Simulation summary

polar orthorhombic (Pca21) ZrO2 with Ce on 12.5% of the cation sites, (001) film at -2% biaxial strain, one quasi-random Zr28Ce4O64 cell; r2SCAN+rVV10; mean atomic charge of O from Bader analysis -1.32 e
decomposition of surface-bound Rh(cyclo-CCH2CH2CHCHCH2CH2CH) to adsorbed Rh and adsorbed cyclo-CCH2CH2CHCHCH2CH2CH on rhodium (100); optB88-vdW//rev-vdW-DF2 (remark: this method puts whole depositions too far uphill); reaction energy at infinite separation of the adsorbed species 0.19 eV